Computed values

## pristine Ru(0001), surface Ru atom (bonded to 9 Ru, and to N of the adsorbate; 0.1 Å above the adsorbate-free surface's top heavy atom; one of 4 alike) beside reacted Ta(NMe2)5 (split into C8H24N4Ta (on Ru) and C2H6N (on Ru)), coverage = 0.99/nm2
PBEsol ΔSCF on r2SCAN+rVV10 geometries results
remark: its lab check passed, but had no case like this; other products may be lower
E_B(Ru 3d5/2) (E_F = 0, calibrated to one experimental line): 279.85 eV
Ru 3d5/2 chemical shift referenced to the substrate's own Ru 3d5/2 line: -0.15 eV